Calculated properties

| compound | system | functional | remark | result |
|---|---|---|---|---|
| MeOH adsorbed on bare bixbyite In2O3(111) | coverage 0.56 per nm², intact | r2SCAN+rVV10 | - | adsorption energy (negative if bound) -1.12 eV |
| SiCl4 adsorbed on the Si-terminated NbSi2(10-12) surface | - | optB88-vdW//rev-vdW-DF2 | the same calculation in rev-vdW-DF2 missed its lab check | adsorption energy (negative if bound) -0.52 eV; formation energy (against HCl(g), SiH4(g) and H2(g)) -3.77 eV |
| MoO2Cl2 on clean GaAs(110) | coverage 0.74 per nm², intact | RPBE-D3//r2SCAN+rVV10 | the same calculation in r2SCAN+rVV10 missed its lab check | adsorption energy (negative if bound) -1.20 eV |
| ZnEt2 adsorbed on bare Ti(0001) | coverage 0.84 per nm², intact | rev-vdW-DF2 | the same calculation in r2SCAN+rVV10 missed its lab check; the program warned about an electronic state; at best metastable, as a reacted form is lower in r2SCAN+rVV10 | adsorption energy (negative if bound) -2.22 eV |
| methanol adsorbed on clean Pd(111) | coverage 0.95 per nm², intact | RPBE | the same calculation in r2SCAN+rVV10 missed its lab check | adsorption energy (negative if bound) -0.06 eV |
| pyridine adsorbed on a free monolayer of WS2 | coverage 0.72 per nm², intact | HSE06-D3//r2SCAN+rVV10 | not checked against measurements | adsorption energy (negative if bound) -0.68 eV |
| SiMe3(OMe) adsorbed on dried amorphous SiO2, with strained, exposed Si and 1.4 free OH per nm² | coverage 0.69 per nm², intact | rev-vdW-DF2//r2SCAN+rVV10 | the same calculation in r2SCAN+rVV10 missed its lab check; one small patch, and a learned potential made the glass; the surface is metastable, as it has a lower form | adsorption energy (negative if bound) -1.38 eV |
| Ti(OiPr)4 adsorbed on hydroxylated α-Al2O3(0001), with 15.3 bridging OH per nm² | coverage 0.73 per nm², intact | HSE06-D3//r2SCAN+rVV10 | not checked against measurements | adsorption energy (negative if bound) -1.81 eV |
| Pt(CH2CHCH2)2 adspecies on the Si-terminated (011) surface of PtSi (cell axes b < a < c) | - | r2SCAN+rVV10//rev-vdW-DF2 | the same calculation in rev-vdW-DF2 missed its lab check | adsorption energy (negative if bound) -4.45 eV; formation energy (against Pt(s), CH4(g) and H2(g)) 3.92 eV |
| MoI4 on Mo(321) | - | rev-vdW-DF2 | this method missed its lab check; some starts fell apart, so it may be short-lived | adsorption energy (negative if bound) -6.91 eV; formation energy (against Mo(s), HI(g) and H2(g)) -7.85 eV |
| CH3Br adsorbed on Al/Sc-terminated Al3Sc(111) | - | rev-vdW-DF2 | this method missed its lab check | adsorption energy (negative if bound) -0.67 eV; formation energy (against CH4(g), HBr(g) and H2(g)) 0.09 eV |
| CoCp(CO)2 adsorbed on bare monoclinic HfO2(-111) | coverage 0.76 per nm², intact | ωB97M-V//r2SCAN+rVV10 | not checked against measurements | adsorption energy (negative if bound) -1.50 eV |
| SiH3OC(CH3)(CHC(CH3)(O)) surface species on Co(0001) | - | r2SCAN+rVV10//rev-vdW-DF2 | the same calculation in rev-vdW-DF2 missed its lab check; a lower, chelated state may have been missed; some starts fell apart, so it may be short-lived | adsorption energy (negative if bound) -1.18 eV; formation energy (against CH4(g), H2O(g), SiH4(g) and H2(g)) 4.65 eV |
| CoI2 adsorbed on Si-terminated CoSi2(111) | - | optB88-vdW//rev-vdW-DF2 | the same calculation in rev-vdW-DF2 missed its lab check | adsorption energy (negative if bound) -3.77 eV; formation energy (against Co(s), HI(g) and H2(g)) -2.90 eV |
| SiF2 on clean NiAl(110) | coverage 1.08 per nm², intact | rev-vdW-DF2 | the same calculation in r2SCAN+rVV10 missed its lab check | adsorption energy (negative if bound) -2.02 eV |
| CoCp(CO)2 adsorbed on Si(111), with one H on each top Si atom | coverage 0.87 per nm², intact | HSE06-D3//r2SCAN+rVV10 | not checked against measurements | adsorption energy (negative if bound) -0.49 eV |
| F* on a-Ta2O5, OH density 4.7 nm⁻² | coverage 0.79 per nm² | ωB97M-V//r2SCAN+rVV10 | not checked against measurements; one small patch, and a learned potential made the glass; the surface is metastable, as it has a lower form | adsorption energy (negative if bound) -2.07 eV; adsorption energy (against half a free F2 molecule) -1.26 eV |
| COS adsorbed on bare anatase TiO2(101) | coverage 0.86 per nm², intact | ωB97M-V//r2SCAN+rVV10 | not checked against measurements | adsorption energy (negative if bound) -0.50 eV |
| atomic Cl adsorbed on TiN(111), with a full layer of O in the places of the next N, and H on one O in three | coverage 1.08 per nm² | r2SCAN+rVV10 | not checked against measurements; an idealized termination; a bond of the surface opens | adsorption energy (negative if bound) -2.82 eV; adsorption energy (against half a free Cl2 molecule) -1.52 eV |
| HF on a Si0.5Ge0.5(100) slab with Si-bound OH and Ge-bound H on each dimer, on alternating sides of the row | coverage 0.82 per nm², intact | HSE06-D3//r2SCAN+rVV10 | not checked against measurements; one random arrangement of the alloy | adsorption energy (negative if bound) -0.66 eV |
| SiI2 adsorbate on the silicon-terminated (111) face of TiSi2 in the C54 structure | - | RPBE//rev-vdW-DF2 | the same calculation in rev-vdW-DF2 missed its lab check; some starts fell apart, so it may be short-lived | adsorption energy (negative if bound) -1.35 eV; formation energy (against HI(g), SiH4(g) and H2(g)) -1.38 eV |
| cyclo[C(CHCH3)CHCHCHCH] adsorbed on Al/Co-terminated CoAl(110) | - | r2SCAN+rVV10//rev-vdW-DF2 | the same calculation in rev-vdW-DF2 missed its lab check; the slab's lower magnetic state isn't used | adsorption energy (negative if bound) -2.82 eV; formation energy (against CH4(g) and H2(g)) 6.53 eV |
| AsH3 adsorption on clean Ia-3 Y2O3(111) | coverage 0.52 per nm², intact | HSE06-D3//r2SCAN+rVV10 | not checked against measurements; at best metastable, as a reacted form is lower in r2SCAN+rVV10 | adsorption energy (negative if bound) -0.70 eV |
| CH4 adsorbed on Pt(111) | - | RPBE//rev-vdW-DF2 | the same calculation in rev-vdW-DF2 missed its lab check | adsorption energy (negative if bound) 0.11 eV |